First-principles data

a-InGaO (In:Ga = 1:1), O atom (bonded to 1 In and 2 Ga; 3.90 Å from the defect) at interstitial H (charge -1; as H on metal; nearest metals Ga at 1.5 Å, In at 2.3 Å, Ga at 3.2 Å, In at 3.3 Å and Ga at 3.3 Å)
functional: DFT (r2SCAN)
remark: such values missed their lab check; a learned potential made the glass; usually not the lowest form at this charge
¹⁷O quadrupole coupling constant (C_Q): 4.59 MHz
asymmetry parameter η of the electric field gradient tensor: 0.78

a-GaZnO (Ga:Zn = 5:1), O atom (bonded to 2 Ga and 2 Zn; 2.81 Å from the defect) at an O vacancy (charge 0; the missing O was bonded to 3 Ga; nearest metals Ga at 1.5 Å, Ga at 1.6 Å, Ga at 2.3 Å, Ga at 3.4 Å and Ga at 3.4 Å)
functional: DFT (r2SCAN)
remark: such values missed their lab check; a learned potential made the glass; the sign means little, as η is near 1
¹⁷O quadrupole coupling constant (C_Q): -1.82 MHz
asymmetry parameter η of the electric field gradient tensor: 0.90